DFT results

Crystal; Space group; Method; Density ρ [g/cm^3]; Energy above the convex hull of competing phases [meV/atom]
Ca8Y7Bi8SbSe32; C2/m; HSEsol; 5.58; 31